Calculated properties

With HSE06, we obtain for the (010) surface of ZrTi2GeO8 (Cmm2) (9.9 Å film) a theoretical minimum direct energy gap of 2.694 eV. With HISS+SOC, we obtain for a 2D slab of ordered MoS0.5Te1.5 (C2/m) (3 monolayers) a theoretical minimum direct energy gap of 1.299 eV. With MGGAC, we obtain for an AuCa2O2Br(11-20) slab (R-3m) (5.7-Å-thick slab) a theoretical minimum direct energy gap of 2.613 eV. Calculations on a 2D slab of PtSnSe4 (C2/m) (2 monolayers) with r²SCAN+rVV10 yield a theoretical minimum direct energy gap of 1.177 eV. Calculations on a Hg2MgTe3(010) slab (Cc) (13.7-Å-thick slab) with HISS yield a theoretical minimum direct energy gap of 1.794 eV. Calculations on a 2D slab of AsSeCl (C2/m) (1 monolayer) with HSE12 yield a theoretical minimum direct energy gap of 2.140 eV and a direction-averaged hole mass mh (harmonic mean) of 0.735 m₀. With HSE06, we obtain for an InCu2LaO4(11-20) slab (P-3m1) (5.4-Å-thick slab) a theoretical minimum direct energy gap of 1.784 eV. Calculations on SnCsFBr2 (P21/m) with PBEsol yield a theoretical minimum direct energy gap of 2.695 eV. Calculations on a Zn2HgTe3(11-20) slab (P3m1) (6.6-Å-thick slab) with r2SCAN yield a theoretical minimum direct energy gap of 1.679 eV. With HSE06, we obtain for Fr2Na3I5 (C2/m) a theoretical minimum direct energy gap of 4.404 eV and a direction-averaged hole mass mh (harmonic mean) of 0.984 m₀. Calculations on an Y2MgGeO6(11-20) slab (R-3) (10.8-Å-thick slab) with r2SCAN yield a theoretical minimum direct energy gap of 4.021 eV. When bulk AgInSe2 (I-42d) is measured, the band gap is 1.18 eV. With LDA, we obtain for a chalcopyrite silver indium selenide(110) slab (8.6-Å-thick slab) a theoretical minimum direct energy gap of 1.011 eV.